DFT results

tungsten thiotetrabromide (WSBr₄) (space group I4, #79)
functional: r2SCAN+D4, at 0 K, by one route
spontaneous polarisation: 50.2 μC/cm²

Tl2ZnI4 (space group P21)
functional: r2SCAN, at 0 K, by one route
spontaneous polarisation: 7.4 μC/cm²

cadmium pyroniobate (Cd₂Nb₂O₇) (space group Ima2, #46)
functional: r2SCAN, at 0 K, by one route
spontaneous polarisation: 30.3 μC/cm²
measured: Cd2Nb2O7 (Fd-3m): spontaneous polarisation = 6 μC/cm²

NaMgBi (space group P63mc)
functional: r2SCAN+rVV10, at 0 K, by one route
spontaneous polarisation: 21.3 μC/cm²

Pb₃GeBr₈ (space group R3̄m, #166)
functional: vdW-DF3-opt2, at 0 K, by one route
spontaneous polarisation: 0.0 μC/cm²

GeF₃ (space group P1̄, #2)
functional: r2SCAN, at 0 K, by one route
spontaneous polarisation: 0.0 μC/cm²

TmAg₂AsS₄ (space group P2, #3)
functional: r2SCAN+rVV10, at 0 K, by one route
spontaneous polarisation: 47.0 μC/cm²

CsZnCl3 (space group Amm2)
functional: r2SCAN+rVV10, at 0 K, by one route
spontaneous polarisation: 28.9 μC/cm²

tungsten thiotetrachloride (WSCl₄) (space group P1̄, #2)
functional: r2SCAN+rVV10, at 0 K, by one route
spontaneous polarisation: 0.0 μC/cm²

aluminum oxyhydroxide (AlO(OH)) (space group R3m, #160)
functional: r2SCAN+D4, at 0 K, by one route
spontaneous polarisation: 40.0 μC/cm²

Ca₃SnGe₂Te₆ (space group Pm, #6)
functional: rev-vdW-DF2, at 0 K, by one route
spontaneous polarisation: 22.2 μC/cm²

H₃OF (space group Cc, #9)
functional: r2SCAN+rVV10, at 0 K, by one route
spontaneous polarisation: 40.9 μC/cm²

C2H2O4 (space group P21/c)
functional: r2SCAN+D4, at 0 K, by one route
spontaneous polarisation: 0.0 μC/cm²

BiAlO₃ (space group P4mm, #99)
functional: r2SCAN, at 0 K, by one route
spontaneous polarisation: 138.3 μC/cm²

Na2LiAgTe2 (space group Pmc21)
functional: r2SCAN+rVV10, at 0 K, by one route
spontaneous polarisation: 23.1 μC/cm²

CsAcGeTe₄ (space group P2₁, #4)
functional: r2SCAN, at 0 K, by one route
spontaneous polarisation: 7.3 μC/cm²

cesium tetrafluoroantimonate(III) (CsSbF₄) (space group P2₁, #4)
functional: r2SCAN, at 0 K, by one route
spontaneous polarisation: 17.7 μC/cm²

orthorhombic zinc germanium nitride (space group Pna2₁, #33)
functional: r2SCAN, at 0 K, by one route
spontaneous polarisation: 134.9 μC/cm²

sodium hexafluoroyttrate (Na₃YF₆) (space group R3, #146)
functional: r2SCAN, at 0 K, by one route
spontaneous polarisation: 28.4 μC/cm²

scandium oxyhydroxide (ScO(OH)) (space group R3m, #160)
functional: r2SCAN+rVV10, at 0 K, by one route
spontaneous polarisation: 45.2 μC/cm²

GaO(OH) (space group R3m)
functional: r2SCAN+D4, at 0 K, by one route
spontaneous polarisation: 40.7 μC/cm²

Al4CrO5(OH)5 (space group Cm)
functional: r2SCAN+rVV10, at 0 K, by one route
spontaneous polarisation: 37.3 μC/cm²

α-bismuth ferrite
functional: r2SCAN, at 0 K, by one route
spontaneous polarisation: 107.5 μC/cm²
measured: spontaneous polarisation = 100 μC/cm² (perovskite, R3c, remanent polarisation)

RaBa₃Nb₄O₁₄ (space group P2₁, #4)
functional: r2SCAN, at 0 K, by one route
spontaneous polarisation: 40.2 μC/cm²

epsilon-iron oxyhydroxide (space group Pmn2₁, #31)
functional: r2SCAN+rVV10, at 0 K, by one route
spontaneous polarisation: 38.2 μC/cm²

Na2TaVO6 (space group R3)
functional: r2SCAN, at 0 K, by one route
spontaneous polarisation: 71.6 μC/cm²

LiUSiO5 (space group Pnma)
functional: r2SCAN, at 0 K, by one route
spontaneous polarisation: 0.0 μC/cm²

Bi2CdPdO6 (space group R3)
functional: vdW-DF3-opt2, at 0 K, by one route
spontaneous polarisation: 77.7 μC/cm²

NbO₂I (space group Pnma, #62)
functional: r2SCAN+rVV10, at 0 K, by one route
spontaneous polarisation: 0.0 μC/cm²

WSeBr₄ (space group I4, #79)
functional: r2SCAN+D4, at 0 K, by one route
spontaneous polarisation: 52.3 μC/cm²

MgCrO4·5H2O (space group P-1)
functional: r2SCAN+rVV10, at 0 K, by one route
spontaneous polarisation: 0.0 μC/cm²

LiGe₂O₃(OH)₃ (space group Cm, #8)
functional: r2SCAN+rVV10, at 0 K, by one route
spontaneous polarisation: 40.5 μC/cm²